{"formula": "MgZn2WN4(100) surface", "sg": "No. 121", "case": "4.7 Å film", "xc": "HISS", "electron affinity [eV]": 4.84}
{"formula": "ordered Mg0.2Zn0.8Zr(110) surface", "sg": "No. 123", "case": "9.4 Å film", "xc": "r2SCAN", "work function [eV]": 3.97}
{"formula": "Zr3AlN2", "sg": "No. 194", "case": "C substitutional on N, 1 in 12", "xc": "PBEsol", "substitution energy [eV]": 1.83}
{"formula": "CuSn2GaO4", "sg": "No. 12", "case": "S substitutional on O (next to 1 Ga and 3 Sn), 1 in 16", "xc": "HSE06", "remark": "doubtful: it includes the strain energy of another functional's geometry", "substitution energy [eV]": 2.97}
{"formula": "Ca4Co8Ga11Ge", "sg": "No. 44", "xc": "r2SCAN", "lattice constant a [Å]": 9.731, "lattice constant b [Å]": 10.42, "lattice constant c [Å]": 7.587}
{"formula": "Ta2MoN3(010) surface", "sg": "No. 26", "case": "8.9 Å film", "xc": "WC", "work function [eV]": 4.68}
{"formula": "Ag8Sb(100) surface", "sg": "No. 139", "case": "8.7 Å film", "xc": "r2SCAN+SOC", "remark": "doubtful", "work function [eV]": 4.25}
{"formula": "SnGe2SSe2", "sg": "No. 156", "case": "neutral Sn vacancy (next to 6 Se), 36-atom cell, from the pure elements", "xc": "MACE-MPA-0 (machine-learned potential)", "formation energy [eV]": 0.32}
{"formula": "brannerite (UTi2O6)", "case": "Bi substitutional on Ti, 1 in 8", "xc": "PBEsol", "substitution energy [eV]": 5.87}
{"formula": "ordered Hg0.2Zn0.8Te(010) surface", "sg": "No. 44", "case": "10.9 Å film", "xc": "r2SCAN", "computed smallest direct gap [eV]": 1.524}
{"formula": "Cu2ZrS3", "case": "neutral S vacancy (next to 2 Cu and 2 Zr) in a sheet, 36-atom cell", "xc": "mTASK", "remark": "doubtful", "electron affinity [eV]": 4.05}
{"formula": "W2MoSiC4", "sg": "No. 156", "case": "neutral antisite Si on the Mo sublattice, 32-atom cell", "xc": "SCAN+rVV10", "density of states within about 0.4 eV of the Fermi level [states/eV per atom]": 0.451}
{"formula": "CaCu2SiSe4", "sg": "No. 23", "xc": "r2SCAN", "hole mass (harmonic mean over directions) [m_e]": 0.327, "highest zone-centre vibration of the computed cell [cm⁻¹]": 412.4}
{"formula": "Ta3Ge2", "sg": "P4/mbm", "case": "(100) surface, 6.8 Å film", "xc": "r2SCAN+SOC", "surface energy [J/m²]": 2.25}
{"formula": "YScTe3(010) surface", "sg": "No. 11", "case": "8.4 Å film", "xc": "HSE06", "computed smallest direct gap [eV]": 1.722}
{"formula": "CoAg3Ti4", "sg": "C222", "xc": "MACE-MPA-0 (machine-learned potential)", "volume [Å³ per atom]": 16.4}
{"formula": "Y4Al3Zn3", "sg": "Amm2", "xc": "r2SCAN", "formation energy [eV per atom]": -0.48}
{"formula": "RbGdO2(11-20) surface", "sg": "No. 166", "case": "5.3 Å film", "xc": "PBEsol", "ionization energy [eV]": 2.84}
{"formula": "Al3B2As5(11-20) surface", "sg": "No. 160", "case": "5.6 Å film", "xc": "PET-OMAD-S (machine-learned potential)", "surface energy [J/m²]": 0.55}
{"formula": "SrRhO6I(11-20) surface", "sg": "No. 149", "case": "5.2 Å film", "xc": "HSE06", "computed smallest direct gap [eV]": 2.564}
{"formula": "CsAuCdTe2", "sg": "No. 12", "case": "Bi substitutional on Te, 1 in 12", "xc": "HSE06", "computed widest gap near the Fermi level [eV]": 1.710, "computed gap between filled and empty levels [eV]": 0.000}
{"formula": "ordered Hg0.25Zn0.75Se", "sg": "No. 31", "xc": "HSE06", "computed widest gap near the Fermi level [eV]": 1.614, "computed gap between filled and empty levels [eV]": 1.614}
{"formula": "CaAl2Se4", "sg": "No. 66", "case": "neutral antisite Al on the Se sublattice (site 2 of 2), 28-atom cell", "xc": "PBEsol", "computed widest gap near the Fermi level [eV]": 0.986, "computed gap between filled and empty levels [eV]": 0.348}
{"formula": "BaSrNiF6", "sg": "P3m1", "xc": "LDA", "computed band gap [eV]": 1.22}